DFT results

When W at the Rh/TiN coincidence phase boundary with (111) planes facing each other and N-terminated TiN (one solute per 1.00 nm² of interface, lattice-matched at 16:13 surface cells with a 13.9° twist, mismatch strain of -0.4% and -0.4% taken up by TiN) is calculated with RPBE (remark: the same calculation in r2SCAN missed its lab check; an idealized interface, with no sites tried inside the TiN), the Rice-Wang change in cleavage work per impurity atom (negative when embrittling), impurity left on the Rh side of the cleaved interface is 0.00 eV.

We ran ωB97M-V/SMD//B3LYP-D4 with 12 explicit outer waters on the aqueous equilibrium [Fe(C2H9N2)(OH)(H2O)4]³⁺ + C2H8N2 ⇌ [Fe(C2H8N2)2(H2O)2]³⁺ + 3 H2O (ligand, in any protonation state: ethylenediamine) (remark: this method missed its lab check; the method's mean absolute error on like measurements is 1.8 log units; a structure keeps a stray imaginary mode) and found that its base-10 logarithm of the binding constant K at 25 °C is 9.9 and its ΔG°_rxn(25 °C) is -56.3 kJ mol⁻¹.

When a free-standing 0.63 nm thick (0001) film of VSi2 in P6222 (3 atomic layers) is calculated with r2SCAN (remark: this method missed its lab check on elements' work functions; magnetic here, unlike the bulk, perhaps spuriously), the workfunction ϕ is 4.03 eV.

We ran ωB97M-V//ωB97X-D3(BJ) on Rh(C$_2$H$_4$)$_2$⁺ → Rh(C$_2$H$_4$)⁺ + C$_2$H$_4$ (gas phase) (remark: not checked against measurements; a ground state's spin is unsure) and found that its dissociation energy at 0 K is 1.44 eV.

When a single adsorbed Al atom on Al(111) surface-alloyed with Si to 25% of the top layer is calculated with r²SCAN+rVV10 (remark: the added element's arrangement is assumed), the shortest adatom–Si bond length at the global-minimum site is 2.49 Å, the height h at the preferred adsorption site, above the top atom of the clean surface is 1.72 Å and the size of the adatom's Hirshfeld spin moment at its lowest-energy binding site is 0.00 μ_B.

We ran r2SCAN on Ir (iridium) in Fm$\bar{3}$m (stretched equally in all directions within (100), thickness unconstrained) and found that its ε$_{zz}$ at ε$_{xx}$ = ε$_{yy}$ = 0.8% is -0.6 %, its ε$_{zz}$ at ε$_{xx}$ = ε$_{yy}$ = 2% is -1.5 %, its ε$_{zz}$ at ε$_{xx}$ = ε$_{yy}$ = 4% is -3.0 % and its ε$_{zz}$ at ε$_{xx}$ = ε$_{yy}$ = 6% is -4.6 %.

When the reaction Al(acac)(CH3)* → Al(acac)* + CH3* on Al/Sc-terminated Al3Sc(111) (acac: acetylacetonate) is calculated with harmonic transition-state theory on r²SCAN+rVV10//rev-vdW-DF2 (remark: the same calculation in rev-vdW-DF2 missed its lab check on barriers), the base-10 logarithm of the forward reaction rate constant in s⁻¹ at 200 °C is 1.5, the base-10 logarithm of the forward reaction rate constant in s⁻¹ at 300 °C is 3.6, the base-10 logarithm of the forward reaction rate constant in s⁻¹ at 400 °C is 5.1 and the base-10 logarithm of the per-site reverse rate constant in s⁻¹ at 300 °C and unit coverages is 7.3.

When heavily doped β-Ga$_2$O$_3$ (C2/m) in which Al occupies 2.5% of the Ga positions (N_Al = 9.5×10²⁰ cm⁻³) (periodic neutral impurity centers of C$_{1h}$ symmetry, 6 O in the first coordination shell, pristine r2SCAN lattice vectors, non-SOC calculation) is calculated with TASK on r²SCAN geometries (remark: not checked against measurements), the calculated energy gap of the pure host crystal is 4.059 eV.

We ran r²SCAN+rVV10 on the β-Si$_3$N$_4$(0001) surface bearing 6.0 NH$_2$ and 6.0 NH per nm², with adsorbed OH (molecularly adsorbed at 0.67 per nm²) (remark: not checked against measurements; a self-trapped state could be lower; the gap nearly closes, so it's sensitive to the cell and method) and found that its E$_{ads}$ (negative for stable adsorption) is -0.85 eV.

When c-C5H5(a) → c-[CCHCHCHCH](a) + H(a) on W(110) is calculated with rev-vdW-DF2, the carbon-hydrogen distance in the activated complex (bond being broken) is 1.63 Å, the absolute value of the transition-state imaginary frequency, frozen slab is 1166 cm-1, the q$_{ads}$(TS), net Bader charge is -1.26 e and the ZPVE correction to the forward barrier height is -0.18 eV.

When the reaction Cl* + H* → HCl(g) (recombinative desorption) at the two atoms of one dimer (Si-Cl and Si-H) on H-terminated Si$_{0.25}$Ge$_{0.75}$(001)-(2×1) apart from the reaction site (cell cross-section 2.51 nm² parallel to the surface) is calculated with RPBE//r²SCAN+rVV10 (remark: r2SCAN+rVV10 missed its lab check on barriers; one random arrangement of the alloy), the E$_a$ is 2.38 eV, the E$_a$,rev (from adsorbed products) is 0.00 eV and the ΔE‡_overall, largest rise from any state to a subsequent one, desorption step included is 2.42 eV.

When the reaction Al(N(CH3)2)3* + TiCpCl3* → Al(N(CH3)2)3Cl* + TiCpCl2* on Al-terminated Al3Ti(110) is calculated with optB88-vdW//rev-vdW-DF2 (remark: the same calculation in rev-vdW-DF2 missed its lab check), the reaction barrier referenced to the separately adsorbed reactants is 0.93 eV.

We ran optB88-vdW//rev-vdW-DF2 on the elementary step CH$_2$* + * → CH* + H* on Ru(10$\bar{1}$1) (remark: the same calculation in rev-vdW-DF2 missed its lab check) and found that its energy barrier for the surface reaction from the adsorbed initial state is 0.16 eV.

When Ru2Si in Pnma ((011) top surface, current in that plane and perpendicular to [100], single crystal with fully diffuse surfaces) is calculated with r²SCAN + a Boltzmann size-effect model (remark: not checked against measurements; its bulk resistivity comes from a calculation that missed its lab check), the ρ$_{film}$ (5 nm, 295 K) is 57.9 μΩ·cm, the ρ$_{film}$ (10 nm, 295 K) is 49.6 μΩ·cm and the ρ$_{film}$ (20 nm, 295 K) is 45.5 μΩ·cm.

We ran PBEsol on r²SCAN+rVV10 geometries on an M-phase (P21/c) ZrO$_2$ (111) film with 5 layers of metal ions and vacuum on both sides (under -1.5% biaxial strain, clean surfaces) (remark: not checked against measurements) and found that its specific surface energy (mean of both faces, relative to the equally strained crystal) is 1.23 J/m^2, its ΔE vs. unstrained bulk m-phase (P21/c) is 380.9 meV per cation, its energy of the equally strained parent crystal relative to the unstrained bulk monoclinic (P21/c) phase is 13.0 meV per cation and its magnitude of the vacuum potential step across the slab is 0.00 eV.

When the Σ9 (221)[1$\bar{1}$0] symmetric tilt grain boundary in CsCl-type RuAl doped with interstitial carbon (solute coverage of 3.75 nm⁻²) is calculated with r2SCAN (remark: the solute changed the boundary's structure), the shortest C–Ru interatomic distance is 2.01 Å, the shortest C–Al interatomic distance is 2.08 Å, the Bader partial charge on the C solute is -1.20 e and the segregation-induced normal expansion of the grain boundary, relative to the undecorated boundary is 0.28 Å.

When the AbC AcB structure of the antiparallel (AP) bilayer with PtSe$_2$ above HfSe$_2$ (stacking order: bottom → top, anions: uppercase, in-plane lattices: strained to match) is calculated with rev-vdW-DF2 (remark: not checked against measurements), the valence band edge E$_v$ relative to the vacuum above the top surface is -5.689 eV and the energy of the conduction band bottom with the top-side vacuum level set to zero is -5.241 eV.

When tricarbonyl(trimethylenemethane)ruthenium adsorbed on a full inhibitor layer of bis(dimethylamino)dimethylsilane (bound by SiMe2(NMe2)2 + H* → SiC4H12N* + C2H7N; 1.7 per nm²), less one molecule per cell, on amorphous HfO2 with 6.7 OH per nm² (1.19 nm² cell, gas at 10 Pa) is calculated with transition-state theory on rev-vdW-DF2//r²SCAN+rVV10 (remark: not checked against measurements; one patch of a glass that a learned potential made; with estimated vibrations), the base-10 logarithm of the equilibrium fractional coverage of the intact adsorbate at 250 °C, without reactions is -5.9.

When aqueous Si-N scission with HF$_2$⁻ as the etching species (Si(OH)$_3$-NHCH$_3$ cluster for SiCN) (associative attack at 1 molar etchant, with 3 more water molecules included explicitly) is calculated with B3LYP-D4/C-PCM (remark: this method missed its lab check; ωB97M-V's Si-N barriers are far below those from measured etch rates), the Gibbs free energy rise ΔG (25 °C, between the two barrier-defining points of ωB97M-V) is 38.4 kJ mol⁻¹.

When the electron-attachment-induced fragmentation of vapor-phase Si$_3$H$_8$ into SiH(SiH$_3$)$_2$⁻ and neutral H is calculated with CCSD(T)//ωB97X-D3(BJ) (remark: not checked against measurements), the reaction threshold energy from thermochemistry at 0 K is 1.50 eV.

When the reaction [C2H3O2]* + Mo(cht)(CO)3 → [C2H3O2]Mo(cht)(CO)2* + CO (Mo(cht)(CO)3 = tricarbonyl(cycloheptatriene)molybdenum) at a full inhibitor layer of acetic acid (bound by AcOH → C2H3O2* + ½ H2; 5.6 per nm²), less one molecule per cell, on bare TiN(100) slab (cell footprint 1.78 nm²) is calculated with optB88-vdW//r²SCAN+rVV10 (remark: not checked against measurements), the reaction energy from the separated reactants to the adsorbed products is 0.93 eV and the reaction energy between isolated reactants and isolated products is 1.06 eV.

We ran ωB97M-V/SMD//B3LYP-D4 with no outer waters on aqueous [Bi(NH3)2(H2O)6]³⁺ (dodecahedral, singlet) and found that its intrinsic atomic orbital (IAO) charge of the Bi atom is 1.75 e, its average net charge per ammonia ligand from IAO population analysis is 0.27 e, its mean net charge per inner-sphere water molecule in the intrinsic atomic orbital basis is 0.12 e and its most positive IAO partial charge among the hydrogen atoms is 0.433 e.

When the splitting of the Si–Br bond in Si(SiH$_3$)$_3$–Br (a cluster mimicking Si after halogen-based etching) on reaction with HF under aqueous conditions (1 further explicit water, etchant at 1 mol/L, associative path) is calculated with ωB97M-V/SMD//B3LYP-D4 (remark: this method missed its lab check; rough, as its top isn't a saddle), the ΔG‡ at 25 °C (maximum rise in G from the reactants or any prior minimum) is 82.3 kJ mol⁻¹, the base-10 logarithm of the per-bond Eyring rate in s⁻¹ at 25 °C and an etchant concentration of 1 mol L⁻¹ is -1.6 and the log10 of the dilute-limit bimolecular TST rate constant per bond in M⁻¹ s⁻¹ at 25 °C is -1.6.

When the elementary step *AlCl → *Al + *Cl on Mo(111) is calculated with RPBE//rev-vdW-DF2, the energy barrier for the surface reaction from the adsorbed initial state is 0.07 eV and the apparent activation energy relative to the gas-phase reactant is -2.98 eV.